We ran r²SCAN on YNi2Be3 [P6/mmm] and found that its magnetic moment per atom is 0.0 Bohr magnetons per atom.
When LaYZn2Si2 [I-4m2, no. 119] (ISPIN = 1) is calculated with r²SCAN, the shear elastic modulus is 61 GPa and the Young's modulus E is 148 GPa.
We ran r²SCAN on LiNdO2 [P3m1, no. 156] and found that its cell volume per atom is 15 Å^3/atom.
When Ta3WC3 [P4/nmm] (element: C, temperature: 1600, vacancies: 2) is calculated with PET-MAD, by classical dynamics (remark: an upper limit), the log10 of the C tracer diffusion coefficient (or its upper bound) at 1600 K with 2% C vacancies, from MD with a universal interatomic potential is -8.03 cm²/s.
When Ba4Fe6O13 [I-43m, no. 217] is calculated with r2SCAN+U, the ρ is 4.07 g/cc and the formation energy with respect to competing phases is 68 meV atom⁻¹.
When PtIBr [P-1, no. 2] is calculated with r2SCAN+rVV10, the ΔHf is -0.2 eV per atom.
When La3Rh2Te2 [R-3m, no. 166] is calculated with GGA-PBE, the ΔHf is -1.2 eV per atom.
When Ca2C3 [Pnnm, no. 58] is calculated with r²SCAN, the cell volume per atom is 17 Å^3/atom.
When Cs3CuCoO4 [P-1, no. 2] is calculated with r²SCAN, the ΔHf is -1.3 eV per atom.
When EuPdZn [Pnma] is calculated with r²SCAN, the magnetic moment per atom is 2.4 Bohr magnetons per atom.
We ran r2SCAN with independent particles and r2SCAN's gap, at long wavelengths on rock-salt SrTe [Fm-3m] (gap: own, wavelength: 450, thickness: 500) and found that its static refractive index in the independent-particle approximation is 2.37 and its static birefringence Δn (IPA) is 0.000. Measurements on it find a refractive index of 2.408 (at 589 nm).
When Fe(OH)2F [Cc] is calculated with r²SCAN, the maximum local magnetic moment is 3.87 μB.
We ran r²SCAN on Sc2NiIn2Sn4 [Cmmm, no. 65] and found that its magnetic moment per atom is 0.0 Bohr magnetons per atom.
We ran r²SCAN on colquiriite LiCAF and found that its shear elastic modulus is 39 GPa and its Young's modulus E is 100 GPa. Experiment gives it a Young's modulus of 110 GPa (single crystal).
We ran HSE on Cs2NaSbF6 [Fm-3m, no. 225] and found that its calculated direct gap Eg^dir is 5.68 eV.
We ran r2SCAN+rVV10 on Al3AsO6 [R3, no. 146] and found that its cell volume per atom is 10 Å^3/atom.